Computed values

1. monoclinic In3Al2P2As3 [Cm], (010) facet, 6.2 Å slab: r2SCAN meta-GGA specific surface energy 0.78 J m⁻²
2. hexagonal TiMoN2 [P-6m2], (11-20) facet, 4.3 Å slab: DFT-LDA specific surface energy 2.75 J m⁻²
3. monoclinic Si4GeCSn2 [Cm]: DFT (PBE) electronic density of states near the Fermi level (within about 0.4 eV) 0.134 states/eV per atom
4. layered alpha-LiAlO2, (11-20) facet, 8.4 Å slab: DFT (PBE) IP 5.79 eV
5. hexagonal TiS [P-6m2], (11-20) facet, 6.5 Å slab: DFT (PBE) IP 3.82 eV
6. rhombohedral CrF3 [R-3c]: DFT (PBEsol) calculated largest E_g near the Fermi energy 1.076 eV, calculated energy of the lowest unoccupied state relative to the highest occupied state 1.076 eV
7. Mo4SSe4Te3 [P3m1], Sc substituting for Mo (site 1 of 4), 1 in 12: rev-vdW-DF2 calculated energy of the lowest unoccupied state relative to the highest occupied state 0.000 eV
8. monoclinic CsO3Cl [P21/m], selenium replacing chlorine, Se doping level: 12.5%: r2SCAN meta-GGA net magnetic moment of the simulation cell (spin only) 1 μ_B, largest single-site spin moment (m_max) 0.212 μ_B
9. tetragonal GeSi5N8 [I-4], carbon replacing nitrogen (next to 1 Ge and 2 Si), 1-in-16 replacement: DFT (PBE) energy of substitution 2.79 eV
10. rhombohedral BiSbSeTe2 [R3m]: DFT-LDA (remark: doubtful: the gap is so narrow that the bands may be inverted) directionally averaged hole effective mass (harmonic mean) 0.091 m_e
11. monoclinic PdNi [C2/m], neutral palladium-site vacancy (next to 10 Ni and 2 Pd), 24-site supercell, μ_Ni at the Ni-rich limit: DFT (PBEsol) formation energy 1.90 eV
12. orthorhombic Ta3As2P [Imm2], (010) facet, 15.2 Å slab: DFT (PBEsol) electronic density of states near the Fermi level (within about 0.2 eV) 0.349 states/eV per atom
13. trigonal PdCo2Si6 [P-3m1], (10-11) facet, 6.2 Å slab: DFT (PBE) electronic density of states near the Fermi level (within about 0.2 eV) 0.346 states/eV per atom
14. SiO2, (110)-cut slab, approximately 12 Å thick, with Se on the outermost O sites: HSE06@PBE calculated band gap 3.83 eV
15. Ti6V3WSi6 [P312]: PET-MAD-S 1.6 (machine-learned potential) average volume per atom 14.5 Å³ per atom
16. hexagonal PbBr2 [P63mc]: r2SCAN+rVV10 effective mass of electrons 0.44 m_e
17. epsilon-Au3In, (100) facet, 7.1 Å slab: DFT-LDA electronic density of states near the Fermi level (within about 0.2 eV) 0.463 states/eV per atom
18. monoclinic GaAl2BAs4 [Cm], neutral aluminum-site vacancy (site 2 of 2), supercell of 32 atoms: r2SCAN meta-GGA largest single-site spin moment (m_max) 0.320 μ_B
19. YGa2, (11-20)-cut slab, approximately 13 Å thick, with Si on the outermost Ga sites: DFT (PBE) electronic density of states near the Fermi level (within about 0.2 eV) 0.475 states/eV per atom
20. orthorhombic Pb3CdSn2Te3Se3 [Amm2]: PET-OMat-S (machine-learned potential) (remark: doubtful: the cell and its end members may not have kept one structure) E_mix (ref. Pb3CdSn2Te6 and Pb3CdSn2Se6, both Cmmm) 18.88 meV/atom
21. tetragonal WMoN [I-4m2], (100) facet, 8.5 Å slab: r2SCAN meta-GGA WF 3.95 eV
22. trigonal Al5GaN6 [P31m]: DFT-LDA effective mass of electrons 0.30 m_e
23. CuPt-ordered In2SbAs [R3m], (11-20) surface, 8.9 Å film: DFT (PBEsol) electron affinity (EA) 4.02 eV
24. tetragonal Cs2IBr [P4/mmm]: PBE+D4 isotropic shear modulus μ (Hill approximation) 4.68 GPa, Young's modulus (Voigt–Reuss–Hill average) 12.20 GPa, E_mix (ref. CsI and CsBr, both Fm-3m) 14.15 meV/atom, Poisson's ratio (Hill) 0.304, polycrystalline longitudinal sound velocity 2.130 km/s, transverse sound velocity v_t of the polycrystalline aggregate 1.130 km/s